First-principles data

r2SCAN + transition-state theory with a kT/h prefactor predicts that an As dangling bond (backed by one As, one Ga and one In) near the interface of Al2O3 on As-terminated In0.5Ga0.5As(001) (1.4 Å into the In0.5Ga0.5As from interface 2, the lower As-terminated (001) face of In0.5Ga0.5As against Al2O3, total charge 0, reaction: As• + NH3 → As-NH2 + H) (remark: one path at one site in one model; the bonds that change differ from those named; the released atom ends up bonded, not free; not checked against measurements) has a decadic logarithm of the forward rate constant in 1/s, corrected for zero-point energy, at 125 °C of 3.4 and a decadic logarithm of the forward rate constant in 1/s, corrected for zero-point energy, at 400 °C of 7.5.

r2SCAN + transition-state theory with a kT/h prefactor gives an O vacancy near the interface of amorphous HfO2 on amorphous InGaZn4O7 (0.2 Å into the amorphous HfO2 from interface 1, total charge +1, reaction: H in the O vacancy → the vacancy + H on a nearby anion) (remark: one path at one site in one model; a lower spin state wasn't relaxed; not checked against measurements) a decadic logarithm of the forward rate constant in 1/s, corrected for zero-point energy, at 125 °C of -12.3 and a decadic logarithm of the forward rate constant in 1/s, corrected for zero-point energy, at 400 °C of -1.7.